DFT results

r²SCAN run on Cu₃Ga₂Mg₂ [C2/m] finished: interband ε2 (3 eV) = 11, interband ε2 (5 eV) = 5.2
r²SCAN run on AgAl₃Ga₄La₂ [P-4m2] (remark: metallic, and in good metals electrons carry most of the heat) finished: bulk over shear modulus = 1.85, longitudinal sound speed = 4.72 km/s, transverse sound speed = 2.64 km/s, mean sound speed = 2.94 km/s, Debye temperature = 320 K, minimum lattice thermal conductivity = 0.74 W/(m K)
r²SCAN+rVV10 run on C13H18BrNO2 [P-1] finished: nearest neighbours (H–N) = 1.03 Å, nearest neighbours (C–H) = 1.08 Å, nearest neighbours (C–O) = 1.26 Å, nearest neighbours (C–C) = 1.34 Å, nearest neighbours (C–Br) = 1.90 Å
r²SCAN run on LiNbSeS [P-3m1] finished: electron density of states mass = 2.1 m_e, effective density of conduction states at 300 K = 7.5e+19 per cm³, distance to the next conduction band = 0.47 eV, hole mass = 0.63 m_e, hole density of states mass = 0.62 m_e, effective density of valence states at 300 K = 1.2e+19 per cm³
r²SCAN run on SrAlIrO6 [P312] finished: states at the Fermi level = 0.27 per eV per atom
r²SCAN+rVV10 run on C₁₀H₂₃NOZn [P-1] finished: bulk modulus = 10 GPa
r²SCAN+U run on BiFeO3 [R3m] finished: net magnetic moment = 0.00 μB/atom; vs measured: BiFeO3 (perovskite): saturation moment per atom 0.01 μB (in a saturating field, 5 K, weak ferromagnetism of canted antiferromagnet, epitaxial film, SQUID magnetometry)
r²SCAN shifted to the HSE06 gap run on huntite-type B₄Ga₃O₁₂Pr (remark: 4f levels left out) finished: onset of direct absorption at 1 per μm = 6.97 eV, computed onset above band gap = 0.37 eV, onset of direct absorption at 10 per μm = 7.67 eV, direct absorption at 589 nm = 0.00 per μm, efficiency of an ideal solar cell 0.5 μm thick by direct absorption = 0.0 %
r²SCAN run on Al₂Ga₄Sc₃ [C2/m] finished: mean interband ε2 from 800 to 2500 nm = 35
r²SCAN+rVV10 run on Se₂SnY₃ [C2/c] finished: band centre from the Fermi level (filled shells, Se 4p) = -4.87 eV
r²SCAN run on Ag₂AuGa [Pnma] finished: states at the Fermi level per eV per atom of its element (Ag 4d) = 0.039, states at the Fermi level per eV per atom of its element (Au 5d) = 0.059, states at the Fermi level per eV per atom of its element (Ga 4s) = 0.077, states at the Fermi level per eV per atom of its element (Ga 4p) = 0.39
r²SCAN shifted to the HSE06 gap run on F₆GaPd [P-1] finished: refractive index at 589 nm (at 57° from b) = 1.71, refractive index at 589 nm (at 34° from b) = 1.80, refractive index at 589 nm (at 36° from c) = 1.83